Calculated properties

Task: estimate the r²SCAN+rVV10 result for a surface O atom (bonded to 2 Si, and to Hf of the adsorbate; 0.5 Å below the adsorbate-free surface's top heavy atom) beside intact adsorbed Hf(OMe)4 on amorphous SiO2 with 4.1 F per nm² (coverage 0.69 per nm²) (remark: one small patch, and a learned potential made the glass; the surface is metastable, as it has a lower form; at best metastable, as a reacted form is lower).
Answer: shortest O–Si bond length 1.61 Å, max. O-Si bond distance 1.82 Å and bond length between surface O and adsorbate Hf 2.17 Å